DFT results

HISS predicts that N_O in anatase (TiO2) (net spin 2 μB at charge +3 and 1 μB at charge +2, in a metastable form at charge +3) (remark: one charge is never the lowest (negative U); a lower electronic state was found; such values missed their lab check) has a vertical optical emission energy, conduction band to defect, charge +3 before capture of 0.80 eV.
DD-r²SCAN predicts that C on N's site next to a vacancy of Al in wurtzite AlN (space group P63mc) (net spin 0 μB at charge 0 and 1 μB at charge -1, in a metastable form at charge 0) (remark: one charge is never the lowest (negative U); the same atoms are lower as another defect; a lower electronic state was found; such values missed their lab check) has a vertical optical emission energy, conduction band to defect, charge 0 before capture of 5.37 eV, a vertical absorption energy for exciting an electron from the defect at charge -1 to the conduction band of 6.42 eV, a vertical transition energy for radiative hole capture, initial charge state -1 of 0.23 eV and a vertical photoionisation energy for hole release from charge state 0 of 1.27 eV.
DFT-HSE06 gives Pt_Ga in GaP (net spin 2 μB at charge +1 and 3 μB at charge 0) (remark: the spin is unsure; such energies were too low in their lab check) a vertical optical emission energy, conduction band to defect, charge +1 before capture of 1.82 eV, a vertical absorption energy for exciting an electron from the defect at charge 0 to the conduction band of 2.09 eV, a vertical transition energy for radiative hole capture, initial charge state 0 of 0.17 eV and a vertical photoionisation energy for hole release from charge state +1 of 0.44 eV.
HISS gives Zr_i in monoclinic ZrO2 (net spin 1 μB at charge +3 and 0 μB at charge +2) (remark: such values missed their lab check) a vertical optical emission energy, conduction band to defect, charge +3 before capture of 0.97 eV and a vertical absorption energy for exciting an electron from the defect at charge +2 to the conduction band of 2.59 eV.
DD-r²SCAN gives the V_O-Ti_Hf associate in monoclinic HfO2 (on the O site with 4 Hf neighbours at a mean 2.20 Å, net spin 1 μB at charge -1 and 2 μB at charge -2) (remark: such values missed their lab check) a vertical optical emission energy, conduction band to defect, charge -1 before capture of 0.18 eV and a vertical absorption energy for exciting an electron from the defect at charge -2 to the conduction band of 1.87 eV.
DFT-HSE06 predicts that a vacancy of Ga next to interstitial H in β-Ga2O3 (space group C2/m) (on the Ga site with 4 O neighbours at a mean 1.84 Å, net spin 2 μB at charge 0 and 1 μB at charge -1, in a metastable form at charge 0) (remark: one charge is never the lowest (negative U); the spin is unsure; the host also self-traps holes; such energies were too low in their lab check) has a vertical transition energy for radiative hole capture, initial charge state -1 of 0.06 eV and a vertical photoionisation energy for hole release from charge state 0 of 2.58 eV.
HISS gives Zn on Hf's site in HfSiO4 (space group I41/amd) (net spin 0 μB at charge 0 and 1 μB at charge -1, in a metastable form at charge -1) (remark: a lower electronic state was found; one charge is never the lowest (negative U); such values missed their lab check) a vertical optical emission energy, conduction band to defect, charge 0 before capture of 0.85 eV and a vertical photoionisation energy for hole release from charge state 0 of 7.36 eV.
DFT-r2SCAN gives Al on Hf's site in HfZrO4 (space group Pc) (net spin 2 μB at charge +1 and 1 μB at charge 0) (remark: the same atoms are lower as another defect; one charge would lose its carrier to a band; such energies were too low in their lab check) a vertical optical emission energy, conduction band to defect, charge +1 before capture of 3.52 eV.
DD-r²SCAN predicts that the Mg_Ga-Be_Ga associate in GaN (net spin 1 μB at charge +1 and 0 μB at charge 0) (remark: one charge is never the lowest (negative U); the spin is unsure; such values missed their lab check) has a vertical optical emission energy, conduction band to defect, charge +1 before capture of 1.81 eV and a vertical photoionisation energy for hole release from charge state +1 of 1.88 eV.
HISS gives the Cu_i-C_O associate in α-quartz SiO2 (space group P3221) (net spin 1 μB at charge -2 and 0 μB at charge -3, in a metastable form at charge -2) (remark: one charge is never the lowest (negative U); an unsure charge correction; such values missed their lab check) a vertical optical emission energy, conduction band to defect, charge -2 before capture of 1.11 eV, a vertical absorption energy for exciting an electron from the defect at charge -3 to the conduction band of 3.64 eV, a vertical transition energy for radiative hole capture, initial charge state -3 of 5.34 eV and a vertical photoionisation energy for hole release from charge state -2 of 7.86 eV.
DFT-r2SCAN predicts that Mn_In in bixbyite In2O3 (space group Ia-3) (on the In site with 6 O neighbours at a mean 2.18 Å, net spin 3 μB at charge +1 and 4 μB at charge 0, in a metastable form at charge 0) (remark: one charge would lose its carrier to a band; the host also self-traps holes; such energies were too low in their lab check) has a vertical transition energy for radiative hole capture, initial charge state 0 of 0.69 eV.
HISS gives copper substituting for boron in cubic BN (net spin 2 μB at charge 0 and 1 μB at charge -1, in a metastable form at charge 0) (remark: such values missed their lab check) a vertical optical emission energy, conduction band to defect, charge 0 before capture of 4.15 eV, a vertical absorption energy for exciting an electron from the defect at charge -1 to the conduction band of 5.00 eV, a vertical transition energy for radiative hole capture, initial charge state -1 of 1.65 eV and a vertical photoionisation energy for hole release from charge state 0 of 2.50 eV.
DFT-HSE06 gives F on O's site in cubic Y2O3 (space group Ia-3) (net spin 0 μB at charge +1 and 1 μB at charge 0) (remark: the host also self-traps holes; such energies were too low in their lab check) a vertical transition energy for radiative hole capture, initial charge state 0 of 3.69 eV.
DFT-HSE06 gives S on C's site next to interstitial C in 4H-SiC (space group P63mc) (on the quasi-cubic site of C, net spin 1 μB at charge +3 and 0 μB at charge +2, in a metastable form at charge +2) (remark: the pair isn't bound at some charges; such energies were too low in their lab check) a vertical optical emission energy, conduction band to defect, charge +3 before capture of 1.82 eV and a vertical photoionisation energy for hole release from charge state +3 of 1.32 eV.
DD-r²SCAN gives the V_As-Ga_As associate in GaAs (net spin 1 μB at charge -2 and 0 μB at charge -3, in a metastable form at charge -2) (remark: one charge is never the lowest (negative U); the same atoms are lower as another defect; such values missed their lab check) a vertical optical emission energy, conduction band to defect, charge -2 before capture of 0.18 eV, a vertical absorption energy for exciting an electron from the defect at charge -3 to the conduction band of 0.53 eV, a vertical transition energy for radiative hole capture, initial charge state -3 of 0.81 eV and a vertical photoionisation energy for hole release from charge state -2 of 1.17 eV.
HISS predicts that Al on Zn's site next to a vacancy of Ga in InGaZnO4 (space group P2/m) (with its cations ordered, net spin 1 μB at charge +1 and 0 μB at charge 0) (remark: one charge is never the lowest (negative U); such values missed their lab check) has a vertical optical emission energy, conduction band to defect, charge +1 before capture of 0.20 eV, a vertical absorption energy for exciting an electron from the defect at charge 0 to the conduction band of 3.44 eV, a vertical transition energy for radiative hole capture, initial charge state 0 of 0.60 eV and a vertical photoionisation energy for hole release from charge state +1 of 3.85 eV.